orthorhombic Cd₃Se₂Te [No. 43]; optB88-vdW; calculated largest gap near EF 0.374 eV; calculated highest occupied to lowest unoccupied eigenvalue gap 0.374 eV
tetragonal Ca₂Pd₄AgSb₃ [No. 115], point defect Ag(Pd)[0] (site 3 of 3), 30 atoms per supercell, pure elements as reference; TM (remark: doubtful: it includes the strain energy of another functional's geometry); formation energy E_f 0.8 eV
MgOsO4 [Cmmm], (010) surface, 13.0 Å film; MS-B86bl; work function φ 5.8 eV
In3Ga3AsSb5 [Cm], neutral Ga interstitial, 36-atom cell; DFT (PBEsol); N(E) within ~0.4 eV of EF 0.148 states/eV per atom
trigonal Cs₂CoS₂F [No. 164]; DD-r²SCANH; calculated largest gap near EF 2.333 eV; calculated highest occupied to lowest unoccupied eigenvalue gap 2.333 eV
cubic Rb₂ReI₆(111) surface [No. 225], film thickness 6.5 Å; TASK (remark: not the ground state); electron affinity (EA) 3.6 eV
monoclinic ScHfAu₄(010) surface [No. 12], film thickness 5.3 Å; DFT (PBEsol); N(E) within ~0.2 eV of EF 0.759 states/eV per atom
tetragonal CoNi₂Cu(100) surface [No. 139], film thickness 5.2 Å; DFT (PBEsol); N(E) within ~0.2 eV of EF 1.390 states/eV per atom; DOS spin polarization near EF -77.36 %; largest on-site spin moment 1.914 Bohr magnetons